First-principles data

HSE06 ΔSCF gives a Si atom (bonded to 5 O at 1.65 to 1.84 Å; 1.8 Å from the defect's centre; 2.3 Å into the amorphous SiO2 from the interface) at an O dangling bond (backed by one Si) (charge -1; 2.6 Å into the amorphous SiO2 from the interface) in a stack of SiO2 film on the Si(001) substrate in model 2 (remark: atoms' shifts narrowly missed their lab check; one small model of the interface; the frozen core made Si's shifts 12% too large in test molecules; includes this model's interface dipole) a BE(Si 2p) − mean BE(Si 2p inside defect-free Si) of 2.63 eV. PBEsol ΔSCF on r2SCAN+rVV10 geometries gives an I atom (bonded to Si, and to Al of the surface) of intact adsorbed SiH2I2 on clean α-Al2O3(0001) (adsorbed at a surface density of 0.73 × 10¹⁴ per cm²) (remark: its lab check passed, but had no case like this; at best metastable, as a reacted form is lower) a binding energy Eb of the iodine 3d5/2 level with respect to the vacuum level of the surface without adsorbates (calibrated to one measured line) of 625.57 eV. HSE06 (relaxed in HSE06) predicts that fluorine substituting for oxygen in amorphous indium gallium zinc oxide (In:Ga:Zn = 1:1:2) (parent site O, CN = 4: Zn 1.97 Å, In 2.12 Å, In 2.17 Å, In 2.30 Å, Fermi level: CBM, references: ½F2, ½O2) (remark: a learned potential made the glass; not checked against measurements; one site in one model) has an E_f (q = +1) of -0.47 eV. transition-state theory on HSE06-D3(BJ)//r2SCAN+rVV10 predicts that the reaction [C2H3O2]* + CoCp2 → C5H5* + [C2H3O2]Co(C5H5) (CoCp2 = bis(cyclopentadienyl)cobalt) at a full inhibitor layer of acetic acid (bound by AcOH + OH* → C2H3O2* + H2O; 3.4 per nm²), less one molecule per cell, on a-SiO2 (4.1 OH/nm²) (1.45 nm² supercell, gas pressure 10 Pa) (remark: not checked against measurements; a higher saddle may lie on the way; from a constrained structure, not a true saddle; one patch of a glass that a learned potential made; the slab has a lower form; with estimated vibrations) has a log10[k(250 °C)/s⁻¹] for the adsorbed precursor state reacting of -11.2.